Osmium replacing titanium in rutile titanium dioxide [P42/mnm] (charge 0, S = 1, approximately D2h symmetry) was studied in HSE06, where its summed spin population Σρ(O) equals 0.49 electrons, its summed spin population Σρ(Os) equals 1.44 electrons and its summed spin population Σρ(Ti) equals 0.07 electrons.
Within r²SCAN+rVV10, polar orthorhombic HfO2 (space group 29) with cation-site Gd at 6.25% and compensating O vacancies on 1.56% of the O sublattice ((111) thin film, in-plane biaxial strain 0%, one Hf30Gd2O63 quasirandom supercell, homogeneous ferroelectric switching along the Pbcm path in which O²⁻ penetrates the cation planes) (remark: not checked against measurements) is found to have an activation barrier for ferroelectric switching of 160.5 meV per formula unit, an energy difference between the reversed and initial states at fixed dopant positions of 3.8 meV per formula unit, a half the switched polarization along c of 66.9 μC/cm² and a spontaneous polarisation normal to the film surface, P_s,⊥ of 38.9 μC/cm².
the reaction Al(EtCp)Cl2* → AlCl2* + (EtCp)* on Al-terminated NiAl(100) was studied in r²SCAN+rVV10//rev-vdW-DF2 (remark: the same calculation in rev-vdW-DF2 missed its lab check), where its transition-state energy referenced to the vapor-phase reactant equals -3.43 eV.
the CCCHCHCO* fragmentation step giving CHCHCC* + CO* on an Rh(100) slab was studied in optB88-vdW//rev-vdW-DF2 (remark: the same calculation in rev-vdW-DF2 missed its lab check), where its transition-state energy relative to the adsorbed reactant equals 0.56 eV.
Within RPBE on r²SCAN geometries, vacancy-mediated bismuth diffusion in tantalum diboride (TaB2) [P6/mmm] (substitutional on the Ta site, paired with V_Ta) (remark: the same calculation in r2SCAN missed its lab check) is found to have an activation energy of diffusion at a fixed vacancy concentration of 5.33 eV.
Within optB86b-vdW on r²SCAN geometries, vacancy-mediated bismuth diffusion in titanium trialuminide (TiAl3) [I4/mmm] (substitutional on the Al site, paired with V_Al) (remark: not checked against measurements) is found to have a vacancy–solute binding energy, positive for attraction of 0.47 eV.
Within PBEsol at r²SCAN's lattice, a fluorine–fluorine defect pair (F_i–F_i) in gallium nitride (GaN) (Cs geometry, charge q = -1) is found to have a minimum F-Ga bond distance at the defect site of 1.930 Å and a 2nd-shortest F-Ga bond distance at the defect site of 1.941 Å.
The reaction O-SiH3* + H2O → O-SiH2(OH)* + H2 (co-reactant's ligand exchange; following O-H* + SiH3(NiPr2) → O-SiH3* + HNiPr2; the grafted Si is bonded to two O of the surface) on hydroxylated monoclinic HfO2(-111), with 2.3 terminal OH and 2.3 bridging OH per nm² (1.31 nm² cell) was studied in r²SCAN+rVV10, where its zero-point correction to the barrier height measured from the adsorbed reactants equals -0.14 eV, its zero-point energy correction to the transition-state energy relative to the separated reactants equals -0.02 eV, its change in zero-point energy upon adsorption, before any reaction equals 0.12 eV and its ZPE correction to the reaction energy from separated reactants to separated products equals -0.12 eV.
Within r²SCAN+rVV10, the removal of one surface atom as WF4(g) on initially bare W(100), after adsorbing 20.0 F per nm² (0.80 nm² cell) (remark: not checked against measurements; a rebuilt layer, which a real surface needn't reach; an upper bound; r2SCAN+rVV10's magnetism here may be an artefact) is found to have a removal energy at the easiest site found, with any ligands taken from the surface of 2.71 eV.
Platinum replacing magnesium in magnesium oxide (MgO) (total magnetic moment 2 μB for q = 0 and 1 μB for q = -1) was studied in DD-r²SCAN (remark: such values missed their lab check), where its Franck–Condon energy E_FC in final charge state 0, from the ground-state geometry of initial charge state -1 equals 1.57 eV, its Huang-Rhys parameter for charge state 0, from the relaxed geometry of charge state -1 equals 27, its effective vibrational quantum ħΩ at charge 0 along the generalized coordinate Q between charge states 0 and -1 equals 51 meV, its Franck–Condon energy E_FC in final charge state -1, from the ground-state geometry of initial charge state 0 equals 1.59 eV, its Huang-Rhys parameter for charge state -1, from the relaxed geometry of charge state 0 equals 28 and its effective vibrational quantum ħΩ at charge -1 along the generalized coordinate Q between charge states 0 and -1 equals 51 meV.
A Ga atom (bonded to 4 O at 1.84 to 1.88 Å) in amorphous InGaZnO_x (In/Ga/Zn molar ratio 3/2/1) (undefected host, quenched structure no. 5) was studied in r2SCAN (remark: such values missed their lab check; a learned potential made the glass), where its C_Q(⁷¹Ga) equals 9.9 MHz and its asymmetry parameter η of the electric field gradient tensor equals 0.21.
Gold replacing molybdenum in 3R-molybdenum disulfide [R3m] was studied in r²SCAN+rVV10 with HSE06 band edges (remark: spin-orbit coupling matters here, and is left out; less sure for a partly filled d or f shell), where its transition level ε(+/0) measured from the VBM equals 0.18 eV, its donor ionization energy (+/0) equals 1.24 eV, its acceptor ionization energy (0/-) equals 0.64 eV and its transition level ε(0/-) measured down from the CBM equals 0.79 eV.